{"compound": "α-BiI", "space_group": "C2/m", "system": "started as C2/m (form 2)", "method": "PW91", "remark": "doubtful: it includes the strain energy of another functional's geometry", "relative energy E_rel vs. the C2/m (form 1) polymorph [meV atom⁻¹]": 4.73}
{"compound": "PtS2", "system": "sheet", "method": "LDA", "calculated band gap [eV]": 1.77}
{"compound": "PtNi3SiGe3", "space_group": "Pm", "system": "-3% biaxial strain parallel to (001)", "method": "WC", "average DOS within approximately ±0.2 eV of the Fermi level [states/eV per atom]": 0.351}
{"compound": "MoSTe", "space_group": "P3m1", "system": "-0.5% biaxial strain parallel to (0001)", "method": "PBE+D3(BJ)", "out-of-plane strain normal to (0001) [%]": 0.217}
{"compound": "CoNi3GeSi3", "space_group": "Pm", "system": "+2% biaxial strain in the (010) plane", "method": "r²SCAN", "calculated band gap [eV]": 0.00}
{"compound": "Co2Ni3Si10", "space_group": "I4/mmm", "system": "-2.25% biaxial strain parallel to (001)", "method": "PBEsol", "out-of-plane strain normal to (001) [%]": 2.616}
{"compound": "InGa3P2As2", "space_group": "Pmm2", "system": "ε_biax = +1% in the (001) plane, all other strains zero", "method": "GLLB-SC", "effective mass of electrons [m₀]": 0.07}
{"compound": "Li2MgIn", "space_group": "Fm-3m", "method": "PET-MAD-S 1.6 (machine-learned potential)", "volume [Å³/atom]": 18.5}
{"compound": "TmNiAs", "space_group": "F-43m", "method": "PBEsol", "net magnetization [μB/atom]": 0.59}
{"compound": "SnHfO4", "space_group": "Cmmm", "method": "rSCAN", "volume [Å³/atom]": 12.3}
{"compound": "Ru2Rh", "space_group": "C2/c", "system": "ε_[001] = -2.4%, uniaxial", "method": "r²SCAN", "average DOS within approximately ±0.2 eV of the Fermi level [states/eV per atom]": 0.840, "elastic strain energy [meV atom⁻¹]": 10.78, "uniaxial stress σ (positive in tension) [GPa]": -10.45}
{"compound": "InAuNiSn", "space_group": "P3m1", "method": "PBE", "calculated band gap [eV]": 0.00}